Calculated properties

formula & system & theory & remark & result \\
\hline
zircon-type ZrSiO$_{4}$ & point defect $\mathrm{Co_{i}}$ & r2SCAN with HSE06 band edges & a lower state may be missing; a further charge may be stable & highest thermodynamically stable charge state 3 e \\
luzonite-type Ga$_{0.75}$Al$_{0.25}$As & point defect $\mathrm{Ca_{Ga}}$, an ordered alloy & DD-RSH-CAM & this method missed its lab check & highest thermodynamically stable charge state 0.00 e; lowest stable charge state q -1 e \\